Computed values

crystal	system	theory	remark	quadrupole coupling C_Q of ⁶⁷Zn [MHz]
InGaZnO4 in a low-density amorphous state at 5.53 g/cm³	Zn atom (bonded to 4 O; 2.99 Å from the defect) at an O vacancy holding one H (charge +1; as H on metal; the missing O was bonded to 2 In and 1 Zn; nearest metals In at 1.9 Å, In at 2.0 Å, In at 3.2 Å, Zn at 3.4 Å and In at 3.4 Å)	HSE06 on r²SCAN geometries	such values missed their lab check; a learned potential made the glass; includes a lasting rearrangement of the glass	-13.6